First-principles data

CsSbSe2 (space group P21/c); SCAN; formation energy: -0.79 eV/atom